Simulation summary

Within PBEsol ΔSCF on r2SCAN+rVV10 geometries, a surface O atom (bonded to Si, and to Si of the adsorbate; accepting an H bond from O; 1.2 Å below the adsorbate-free surface's top heavy atom) beside reacted SiH2 (inserted into a surface Si-O bond) on OH-terminated amorphous SiO2 (4.1 OH nm⁻²) (coverage 0.69 per nm²) (remark: its lab check passed, but had no case like this; one small patch, and a learned potential made the glass; the surface is metastable, as it has a lower form; other products may be lower) is found to have an EB(O 1s) (adsorbate-free surface E_vac = 0, calibrated to one experimental line) of 538.33 eV and an O 1s chemical shift referenced to the substrate's own O 1s line of 0.17 eV.